Computed values

HSE06 on r2SCAN geometries run on 4H-SiC (P63mc) with In on 2.78% of the Si sites (1.3×10²¹ cm⁻³), periodic array of neutral dopants, site beside 4 C (hexagonal), at the undoped r2SCAN lattice, site symmetry 3m, no spin-orbit coupling (remark: not checked against measurements; another form is close in energy, and other methods may prefer it; its carriers are neither clearly free nor bound; the valence band edge is ill-defined) finished: computed mean energy of the minority-spin in-gap impurity band above the valence band maximum = 0.51 eV, computed minority-spin in-gap impurity band minimum (energy above the VBM) = 0.47 eV, computed energy above Ev of the top of the minority-spin impurity band in the band gap = 0.67 eV, minority-spin in-gap impurity band filling = 25 %, fraction of the minority-spin in-gap impurity band localized on In = 15 %, weight on the first coordination shell of In of the minority-spin impurity band (IB) within the bandgap = 36 %
r2SCAN+rVV10//rev-vdW-DF2 run on CH3CHCH3(ads) → CH3CHCH2(ads) + H(ads) on Al-terminated Al3Ti(110) (remark: the same calculation in rev-vdW-DF2 missed its lab check) finished: activation energy from the adsorbed reactant = 1.31 eV
B2GP-PLYP-D3(BJ)//ωB97X-D3(BJ) run on gaseous PH2Et, name: ethylphosphine finished: vertical ionization potential = 9.38 eV
r2SCAN ΔSCF on r2SCAN+rVV10 geometries run on OH-terminated amorphous SiO2 (4.1 OH nm⁻²), C atom (in C3H7Cl2Si; bonded to 3 H and C) of the adsorbed product of the step O-H* + Si(nPr)Cl3 → O-Si(nPr)Cl2* + HCl, surface coverage 0.69 nm⁻² (remark: its lab check passed, but had no case like this; one small patch, and a learned potential made the glass; the surface is metastable, as it has a lower form; the product may have lower forms) finished: BE(C 1s) relative to E_vac of the surface prior to adsorption (single-line experimental calibration) = 290.08 eV
PBE0-D3(BJ)//ωB97X-D3(BJ) run on gas-phase dissociative electron attachment e⁻ + SnCpCl3 → SnCl3⁻ + Cp (remark: not checked against measurements) finished: 0 K thermochemical threshold energy = -1.86 eV
HSE06 run on diamond cubic Si (Fd-3m), zinc-zinc pair (Zn_Si–Zn_Si), charge +1, spin 1/2, about C2h symmetry, nucleus: Si with 3 Si at 2.33 to 2.36 Å and 1 Zn at 2.41 Å, 4.05 Å from the atom with the most spin, mean of 4 alike (remark: probably depends on the cell's size; sensitive to the k-mesh; rough, as it's sensitive to the k-mesh; the isotropic part lacks core polarization) finished: A_iso(²⁹Si) = -6.59 MHz, anisotropic part b of the silicon-29 hyperfine interaction (where A∥ = a + 2b) = -5.28 MHz
r2SCAN+rVV10 run on antipolar orthorhombic (Pbca) Hf0.5Zr0.5O2 co-doped with 12.5 cat.% Y and 12.5 cat.% Nb, relaxed lattice parameters and positions (zero stress), one Hf12Zr12Y4Nb4O64 SQS, no configurational averaging finished: effective coordination number of Nb = 6.5, mean bond distance of Nb to its bonded neighbours = 2.048 Å, effective coordination number of O = 3.3, mean bond distance of O to its bonded neighbours = 2.134 Å
HSE06 ΔSCF run on all-amorphous Al2O3-on-InGaZnO4 stack, Ga atom (bonded to 4 O at 1.83 to 1.89 Å; 2.6 Å from the defect's centre; 0.8 Å into the amorphous InGaZnO4 from the interface) at an O vacancy with added 2 H (charge +4; 1.8 Å into the amorphous InGaZnO4 from the interface) in a stack (remark: atoms' shifts narrowly missed their lab check; one small model of the interface; includes a wider rearrangement of the stack; atoms move off their sites; the passivant doesn't stay bonded at the defect; the defect has rebonded away from its first site) finished: Ga 2p XPS peak shift toward higher binding energy from the average position inside the amorphous InGaZnO4 before the defect is introduced = 1.05 eV
HSE06 on r2SCAN geometries (VASP) run on InP (F-43m), arsenic on a phosphorus site at a coherent twin boundary (CTB) on (111), rotation twin, q = 0 (remark: not checked against measurements) finished: segregation energy at the site closest to the fault plane (negative = bound) = 0.000 eV
optB88-vdW//rev-vdW-DF2 run on Al(CH3CH(CH2)CH3)Cl* → AlCl* + CH3CH(CH2)CH3* on the Al/Co-terminated CoAl(110) surface (remark: the same calculation in rev-vdW-DF2 missed its lab check) finished: activation energy from the adsorbed reactant = 0.50 eV
rev-vdW-DF2 run on surface reaction MoO2(NH)(ads) → MoO(NH)(ads) + O(ads) on the Mo/N-terminated (001) plane of β-Mo2N (remark: this method puts whole depositions too far uphill) finished: ΔE_rxn (species adsorbed separately) = 0.17 eV
PBEsol on r2SCAN geometries run on RuAl (Pm-3m), Cu migration by the vacancy mechanism, on Al's site, paired with a vacancy of Al (remark: not checked against measurements; a structure wasn't relaxed in its final electronic state; an upper bound; activation energies built on it missed their lab check) finished: Em (3D) = 3.29 eV, E_saddle,max (solute hops) − E_min (solute–vacancy pair) = 1.20 eV
ωB97X-D3(BJ) run on gaseous SiH3(OH)⁺, doublet, cation of: silanol finished: zero-point energy correction = 0.930 eV, lowest vibrational frequency in the harmonic approximation = 368 cm^-1, highest harmonic frequency = 3854 cm^-1
r2SCAN ΔSCF on r2SCAN+rVV10 geometries run on Ru(0001) with 1 ML of H in fcc sites, C atom (in C4H10AlO; bonded to 3 H and C; one of 2 alike) of reacted AlMe2(OiPr) (split into C4H10AlO (on Ru) and CH4 (with H from the slab, with no bond to the surface)), surface coverage 0.99 nm⁻² (remark: its lab check passed, but had no case like this; other products may be lower; the hole is probably overscreened in this small cell) finished: carbon 1s electron binding energy below the Fermi level after calibration against a single experimental peak = 284.65 eV
scalar-relativistic LDA run on isolated neutral F–Kr atom pair, zero of energy at infinitely separated atoms, lowest electronic state obtained (remark: not checked against measurements) finished: interaction energy at a separation of 1.6 Å = 1.892 eV, interaction energy at a separation of 1.8 Å = -0.065 eV, interaction energy at a separation of 2 Å = -0.763 eV, interaction energy at a separation of 2.2 Å = -0.888 eV, interaction energy at a separation of 2.4 Å = -0.789 eV
r2SCAN+rVV10 run on amorphous WO3 with 4.1 OH per nm² (a model of tungsten's native oxide), reaction OH* + BuPO3H2 → O2P(OH)Bu* + H2O (BuPO3H2 = butylphosphonic acid), 1.46 nm² cell (remark: not checked against measurements; one patch of a glass that a learned potential made) finished: ΔEr for non-interacting reactants going to non-interacting products = -1.16 eV
B2GP-PLYP-D3(BJ)//ωB97X-D3(BJ) run on gas-phase dissociative electron attachment e⁻ + ZrCp(OH)2 → Zr(OH)2 + Cp⁻ (remark: not checked against measurements; a ground state's spin is unsure) finished: 0 K thermochemical threshold energy = 2.91 eV
r2SCAN run on Pd2Si (P-62m), free-standing 0.19 nm thick (0001) film, 1 atomic layer, both faces Pd/Si-terminated and cut 1.75 Å above the next Pd/Si layer (remark: not checked against measurements) finished: excess energy with respect to bulk at 0 K with diamond-cubic silicon as the reference for surplus atoms = 1.413 eV atom⁻¹, nominal-area surface energy γ (0 K, excess atoms at the chemical potential of bulk Si in the diamond structure) = 1.56 J/m2
HSE06 on r2SCAN+rVV10 geometries run on the 180° domain wall on (110) in tetragonal BaTiO3, at -2% biaxial strain across the polar axis (remark: not checked against measurements; may not be converged with the cell's length) finished: domain-wall motion barrier per unit wall area = 88.4 mJ/m²
PBEsol + Landauer transport run on Ru substituting for Sc at the Σ5 (310)[001] symmetric tilt grain boundary in L12 Al3Sc, solute coverage 0.95 atoms/nm² (remark: the same calculation in r2SCAN missed its lab check on pure metals' clean boundaries; may not be converged) finished: solute contribution to the specific grain boundary resistance = 0.29 fΩ m², areal resistance = 2.05 fΩ m², mean electron reflection probability = 54.4 %, Landauer G/A = 0.2652 ×10¹⁵ S/m²
r2SCAN run on low-density amorphous InGaZnO4 (4.75 g/cm³), In atom (with a share of the trapped electrons; neighbours O at 2.11, 2.18, 2.19 and 2.39 Å; nearest metal In at 2.72 Å; 3.56 Å from the defect) at interstitial H (charge -1; as a hydroxyl; nearest metals Ga at 2.4 Å, Zn at 2.6 Å, In at 2.8 Å, Zn at 3.3 Å and Zn at 3.4 Å) (remark: not checked against measurements; a learned potential made the glass; metals trap two of the electrons, and in HSE06 such forms are almost never as stable as charge +1; includes a lasting rearrangement of the glass; without the cell's charged background, about 0.2 eV higher per unit of positive charge; with the core hole its sign may differ) finished: initial-state chemical shift of the In 1s binding energy from its mean in the defect-free film = -0.05 eV, In 1s binding energy shift in the initial-state approximation, relative to the same atom without the defect = 0.34 eV
transition-state theory on HSE06-D3(BJ)//r2SCAN+rVV10 run on Ge(100)-(2×1), with one H on each dimer atom, GeH4 adsorbed, 1.28 nm² cell, gas at 10 Pa (remark: not checked against measurements) finished: log10 of the equilibrium fractional coverage by the intact molecule at 250 °C, ignoring reactions = -7.6
r2SCAN-D4//PBE0-D3(BJ) run on the gas-phase reaction SiCl3N(C(CH3)(NCH3))(CH3) → SiCl3NHCH3 + CH3NCCH2 (remark: not checked against measurements) finished: reaction enthalpy at 298 K = 154.0 kJ/mol
r2SCAN+rVV10 run on Ce-substituted HfO2 (monoclinic, P21/c) with a Ce cation fraction of 6.25%, polar-phase (001) in-plane lattice, ε∥ = -1%, this phase in its lowest-energy epitaxial orientation, single quasirandom Hf30Ce2O64 supercell finished: effective coordination number of Ce = 6.6, mean bond distance of Ce to its bonded neighbours = 2.236 Å, effective coordination number of Hf = 6.7, mean bond distance of Hf to its bonded neighbours = 2.119 Å, effective coordination number of O = 3.4, mean bond distance of O to its bonded neighbours = 2.125 Å
optB86b-vdW run on parallel bilayer of SnSe2 on ZrSe2 midway between AbC AbC and AbC BcA stacking, stacking order: bottom → top, anions: uppercase, in-plane lattices: strained to match (remark: not checked against measurements) finished: potential step (top vacuum minus bottom vacuum) = -17.1 mV
r2SCAN run on amorphous gallium zinc oxide with an atomic Ga:Zn ratio of 2:1, O atom (bonded to 2 Ga and 1 Zn; 3.02 Å from the defect) at interstitial H (charge -1; as H on metal; nearest metals Ga at 1.7 Å, Ga at 1.8 Å, Ga at 3.2 Å, Ga at 3.3 Å and Ga at 3.6 Å) (remark: such values missed their lab check; a learned potential made the glass; usually not the lowest form at this charge; includes a lasting rearrangement of the glass) finished: oxygen-17 quadrupolar coupling C_Q = 4.71 MHz, EFG asymmetry parameter η = 0.77
LAK on r2SCAN geometries run on a-In–Ga–Zn–O with cation ratio In:Ga:Zn = 1:4:1, Zn atom (bonded to 4 O; 3.34 Å from the defect) at an O vacancy (charge 0; the missing O was bonded to 3 Ga; nearest metals Ga at 1.6 Å, Ga at 1.7 Å, Ga at 2.4 Å, Ga at 2.8 Å and Ga at 3.2 Å) (remark: such values missed their lab check; a learned potential made the glass) finished: ⁶⁷Zn quadrupolar coupling constant C_Q = 18.6 MHz
r2SCAN ΔSCF on r2SCAN+rVV10 geometries run on Mo(110) slab with a p(2×1) array of O adatoms in threefold-coordinated hollows (½ monolayer), Cl atom (in Cl3Hf; bonded to Hf, and to Mo of the surface) of reacted HfCl4 (split into Cl3Hf (on Mo and O) and Cl (on Mo)), surface coverage 0.89 nm⁻² (remark: its lab check passed, but had no case like this; other products may be lower) finished: chlorine 2p3/2 electron binding energy below the Fermi level after calibration against a single experimental peak = 199.05 eV
RPBE run on 2-atom Pd cluster on the W(110) surface, most stable structure located, not reacted with the substrate (remark: the same calculation in r2SCAN+rVV10 missed its lab check) finished: island binding energy per atom with respect to well-separated adatoms (> 0 if bound) = 0.01 eV, E_(N−1) + E1 − EN (adsorbed clusters and isolated adatom) = 0.01 eV, average energy per atom needed to remove all atoms of the cluster from the surface to vacuum as free atoms = 3.98 eV
HSE06 + Boltzmann transport with a constant relaxation time run on LaRu2Si2 (I4/mmm), r2SCAN-optimized geometry (remark: the same calculation in r2SCAN missed its lab check on Hall coefficients for a constant mean free path; so anisotropic that a polycrystal's value can lie far from the mean) finished: 295 K ordinary Hall coeff. (low field, B along a, − for electrons, + for holes) = 4.00 ×10⁻¹⁰ m³/C, ordinary weak-field Hall coefficient at 295 K with the field along the c axis (negative for electron-like carriers) = 3.80 ×10⁻¹⁰ m³/C, ordinary RH at 295 K (low-field limit, directional average, negative if electron-like) = 3.94 ×10⁻¹⁰ m³/C
B2GP-PLYP-D3(BJ)//ωB97X-D3(BJ) run on MoSF4 → MoSF3 + F (gas phase) (remark: not checked against measurements) finished: bond dissociation energy at 0 K = 4.59 eV
LC-ωPBE-D3(BJ)/SMD//B3LYP-D4 run on reaction H2SO4 + Ti(OH)3(OTi(OH)3) → Ti(OH)3(OS(O)2(OH)) + Ti(OH)4 in aqueous solution, 1 M in pure H2O, no dissociation, no explicit solvent waters (remark: checked against only a few measurements) finished: G(products) − G(reactants) at 25 °C = -13.7 kJ/mol